Simulation summary

| formula | space group | method | D_calc [g/cm3] | ΔE vs. competing phases [meV per atom] | E_coh per atom [eV/atom] | DOS at the Fermi level [per eV per atom] |
|---|---|---|---|---|---|---|
| YW3B2 | P6/mmm, #191 | DFT (PBE) | 12.33 | 274 | 7.02 | 0.76 |